First-principles data

* glassy InGaZnO₄, O atom (bonded to 3 In; 1.83 Å from the defect) at interstitial H (charge -1; as a hydroxyl; nearest metals Ga at 2.5 Å, In at 2.7 Å, In at 2.9 Å, In at 2.9 Å and Zn at 3.0 Å): HSE06 on r2SCAN geometries (remark: such values missed their lab check; a learned potential made the glass; it may ionize in a larger cell; metals trap two of the electrons, and in HSE06 such forms are almost never as stable as charge +1; includes a lasting rearrangement of the glass) ¹⁷O quadrupolar coupling constant C_Q 4.03 MHz